Calculated properties

| formula | symmetry | case | functional | calculated energy band gap [eV] | experiment |
|---|---|---|---|---|---|
| Sc3Cd2In | P4/mmm | - | LDA | 0.00 | - |
| SiO2 (silica) | I41/amd | initially I41/amd | PBEsol | 5.74 | SiO2 (hexagonal, P3121): band gap 8.9 eV (direct) |
| ScSrBa2O6 | Fm-3m | - | r2SCAN+rVV10 | 0.00 | - |
| SnAlCa6O2 | Fm-3m | - | HSE06 | 0.00 | - |
| Ga3CuNd | I4mm | - | PBEsol+SOC | 0.00 | - |
| Se2S | P21 | - | LDA | 1.58 | - |
| Cd4ZnS5 | R3m | - | HSE06 | 2.22 | - |
| TaHf2Cr4Mo | Pmmm | - | r2SCAN | 0.00 | - |